DFT results

WN in #186 was studied in rVV10, where its DOS near E_F (about ±0.4 eV) equals 0.380 states/eV per atom.
MgGeTe2 in #186 was studied in rVV10, where its calculated bandgap equals 0.9 eV.
Nb3Fe in #225 (using the Nb3Ru cell parameters) was studied in HISS, where its calculated bandgap equals 0.0 eV.
In3Ga3AlP7 in R3m was studied in GGA-PBEsol (remark: without LO-TO splitting), where its highest Γ-point phonon frequency equals 440 cm-1.
NiAgAl in #63 was studied in GGA-PBEsol, where its formation energy equals -0.3 eV/atom.
Within r²SCAN, TiO2-II (ε_biax = -0.5% in the (001) plane) is found to have a longest center-to-vertex distance in the Ti coordination polyhedron of 2.084 Å and an out-of-plane strain ε_⊥ for the (001) orientation of 0.421 %.
Within MACE-MPA-0 (machine-learned potential), Ba2Sr2CuPdO4Se2 in #119 is found to have a bulk modulus K of 54 GPa.
Nb3B4 in #71 ([010], [001] shear strain component = +3%) was studied in optPBE-vdW, where its DOS near E_F (about ±0.2 eV) equals 0.315 states/eV per atom, its elastic strain energy equals 6.572 meV/atom and its shear component of the stress tensor equals 6.601 GPa.